Simulation summary

Formula	Symmetry	Theory	Result
Ag<sub>2</sub>CdSnSe<sub>2</sub>S<sub>2</sub>	#42	r2SCAN+rVV10 shifted to the HSE06 gap	n<sub>a</sub>(589 nm) 2.67; n<sub>b</sub>(589 nm) 2.81; refractive index along the c axis at 589 nm 2.96
KPdPSe<sub>4</sub>	#140	r2SCAN+rVV10 shifted to the HSE06 gap	ordinary index n<sub>o</sub> at 589 nm (E ⊥ c) 2.30; refractive index along the c axis at 589 nm 3.05
Ta<sub>2</sub>TeO<sub>8</sub>	#12	r2SCAN shifted to the HSE06 gap	refractive index at 589 nm in a direction 37° from the a axis 1.89; n<sub>b</sub>(589 nm) 1.90; n (λ = 589 nm, E at 46° to c) 2.01
Ba<sub>2</sub>GaAlTe<sub>5</sub>	#36	r2SCAN+rVV10 shifted to the HSE06 gap	n<sub>a</sub>(589 nm) 3.22; n<sub>b</sub>(589 nm) 3.04; refractive index along the c axis at 589 nm 3.32